IrPTe (Pmn2_1, #31) / r2SCAN / formation energy from the elements -0.5 eV per atom
SrZnSn2 (P21/m), (010) surface, 9.0 Å film / HISS (remark: doubtful) / density of states within about 0.2 eV of the Fermi energy 0.263 states/eV per atom
TaPtNiCu(100) surface (I-4m2, #119), 3.8 Å thick / PBEsol / density of states within about 0.2 eV of the Fermi energy 0.480 states/eV per atom
ZrInSeS (R3m, #160) / PBEsol (remark: without LO-TO splitting) / maximum zone-center phonon frequency (no LO-TO splitting) 303 1/cm
Ti5C3Si2 (C2/m, #12) / r2SCAN / a 5.298 Å / cell parameter along the b axis 3.060 Å / unit cell dimension c 15.34 Å / crystal density 4.456 g cm⁻³ / average nearest-neighbor distance 2.225 Å / average distance d_avg from C to the 6 nearest atoms 2.129 Å
LaIrSbO (P4/nmm), (101) surface, 7.6 Å film / r2SCAN / vacuum work function 3.7 eV
HfZr4C4 (I4/m, #87), neutral point defect v_Zr, 36-atom cell, μi = μi(pure element) / PBEsol / energy of formation 7.3 eV
Ti2As (I4/mmm), (001) surface, 7.0 Å film / BEEF-vdW / computed E_gap 0.0 eV
C40 tantalum digermanide, point defect Na_Ta, 16.7% Na-doped / r2SCAN / a 4.970 Å / unit cell dimension c 6.895 Å / average bond length at the dopant site (10 nearest neighbors) 2.824 Å / ΔV_atom/V_atom 2.260 %
FePSe (P2_1/c, #14), point defect Pb_P, 1/12 substitution / WC (remark: doubtful: it includes the strain energy of another functional's geometry) / substitutional energy 2.6 eV
GaSi3Sn4Bi4 (Cm, #8) / LDA / computed E_gap 0.0 eV
Mn5NiS8 (I-4m2) / PBEsol / density of states within about 0.4 eV of the Fermi energy 0.531 states/eV per atom / spin polarization near the Fermi level -36.45 % / largest single-site spin moment (m_max) 3.184 Bohr magnetons